DFT results

Within HSE, RaErAuSe3 (radium erbium gold selenide) (Cmcm) (remark: 4f levels left out) is found to have a calculated least direct gap of 2.07 eV.